First-principles data

compound	symmetry	system	method	remark	ΔEf [eV atom⁻¹]
ZrPd₅Zn₄	P4/mmm, No. 123	-	PBEsol	-	-0.59
TaMo6	R-3m	-	BEEF-vdW	doubtful: it includes the strain energy of another functional's geometry	-0.07
BaSr₃Zn₈Al₂Sn₆	Fmm2, No. 42	-	r2SCAN+SOC	doubtful: it includes the strain energy of another functional's geometry	-0.40
OsRuP4	P2/m	-	vdW-DF-cx	doubtful: it includes the strain energy of another functional's geometry	-0.60
SnCSi₈	Cm, No. 8	-	WC	doubtful: it includes the strain energy of another functional's geometry	0.17
Sn₄Ge₃Si₃	Imm2, No. 44	-	r²SCAN	-	0.11
La2MoO6	I41/acd	-	HSE06	doubtful: it includes the strain energy of another functional's geometry	-3.06
MoPt₃	P6₃/mmc, No. 194	-	OFR2	-	-0.25
YScPt₂	Fm3̄m, No. 225	-	r2SCAN-L	doubtful: it includes the strain energy of another functional's geometry	-1.20
CaMg5ZnCu	Imm2	-	LDA	-	-0.05
TaPtSe₃Te	Cm, No. 8	two-dimensional crystal, layer number N = 1	PET-OMat-S (machine-learned potential)	doubtful: it includes the strain energy of another functional's geometry	-0.48
Li₂CuAs	Cmcm, No. 63	-	PBEsol	-	-0.49